| Compound | Symmetry | Case | Functional | Remark | Result |
|---|---|---|---|---|---|
| NiScGe | P6<sub>3</sub>mc, #186 | - | r²SCAN | - | density of states within about 0.2 eV of the Fermi energy 0.613 states/eV per atom; free-carrier plasma energy averaged over all directions 4.386 eV; ħω_p,ab 4.184 eV; unscreened plasma frequency along c 4.765 eV; directionally averaged resistivity–mean free path product 10.84 10⁻¹⁶ Ω m²; basal-plane ρλ 13.04 10⁻¹⁶ Ω m² |
| B11 AgTi | P4/nmm, #129 | +2.4% uniaxial deformation along [110], cell otherwise fixed | BEEF-vdW | - | density of states within about 0.2 eV of the Fermi energy 0.525 states/eV per atom; Fermi velocity averaged over the Fermi surface 3.657 10⁵ m/s; ΔE vs. the undeformed cell 3.118 meV atom⁻¹; uniaxial stress (tension positive) 2.872 GPa |
| α-FeSi<sub>2</sub> | - | - | SG4 | - | density of states within about 0.2 eV of the Fermi energy 0.397 states/eV per atom; Fermi velocity averaged over the Fermi surface 2.540 10⁵ m/s |
| VZn2Al | P4/mmm | - | HISS+SOC | - | density of states within about 0.2 eV of the Fermi energy 0.200 states/eV per atom; Fermi velocity averaged over the Fermi surface 6.869 10⁵ m/s |
| LiCu | Pm-3m, #221 | - | PBEsol | - | density of states within about 0.2 eV of the Fermi energy 0.304 states/eV per atom |
| WBaAs<sub>3</sub> | C2/m, #12 | P = 1.5 GPa | HSE06 | - | density of states within about 0.2 eV of the Fermi energy 0.248 states/eV per atom |
| Mo<sub>5</sub>V<sub>3</sub> | P4/mmm, #123 | P = 4 GPa | PBEsol | doubtful: the average over energy may be far from the value at the Fermi level itself, and can even change the other way | density of states within about 0.2 eV of the Fermi energy 0.554 states/eV per atom |
| MoSi2-type PdZr<sub>2</sub> | - | +1.5% shear deformation between [110] and [001] | PBEsol | - | density of states within about 0.2 eV of the Fermi energy 0.672 states/eV per atom; Fermi velocity averaged over the Fermi surface 4.269 10⁵ m/s; ΔE vs. the undeformed cell 0.925 meV atom⁻¹; shearing stress 1.012 GPa |
| GaNiMo | I4mm, #107 | - | HSE06 | - | density of states within about 0.2 eV of the Fermi energy 0.427 states/eV per atom; Fermi velocity averaged over the Fermi surface 5.682 10⁵ m/s; Voigt–Reuss–Hill shear modulus 83.77 GPa; Hill Young's modulus E<sub>H</sub> 221.7 GPa; elastic stiffness constant C<sub>11</sub> 317.7 GPa; elastic stiffness constant C<sub>12</sub> 144.7 GPa |
| InNiLa<sub>2</sub>C | P4/mmm, #123 | - | r2SCAN+rVV10 | - | density of states within about 0.2 eV of the Fermi energy 0.863 states/eV per atom |
| CuZr<sub>2</sub>Hf | P4/mmm, #123 | - | r2SCAN+D3(BJ) | - | density of states within about 0.2 eV of the Fermi energy 0.735 states/eV per atom; Fermi velocity averaged over the Fermi surface 2.929 10⁵ m/s |
| Nb<sub>3</sub>BeTa<sub>2</sub> | R-3m, #166 | - | r2SCAN+rVV10 | - | density of states within about 0.2 eV of the Fermi energy 0.853 states/eV per atom |
| Co<sub>2</sub>NbMg | P4/mmm, #123 | - | r2SCAN-L | - | density of states within about 0.2 eV of the Fermi energy 0.534 states/eV per atom; spin polarisation of the electronic states near the Fermi level 64.66 %; largest atomic spin magnetic moment 0.833 Bohr magnetons |
| InMnV | I4mm, #107 | - | r²SCAN | - | density of states within about 0.2 eV of the Fermi energy 0.967 states/eV per atom; Fermi velocity averaged over the Fermi surface 2.387 10⁵ m/s |
| NbMo5 | Cmmm | on the lattice of VMo5 | PBEsol | - | density of states within about 0.2 eV of the Fermi energy 0.515 states/eV per atom; free-carrier plasma energy averaged over all directions 8.075 eV; directionally averaged resistivity–mean free path product 6.839 10⁻¹⁶ Ω m² |
| Hf2Si2TeSe | P4mm | - | LDA | - | density of states within about 0.2 eV of the Fermi energy 0.093 states/eV per atom |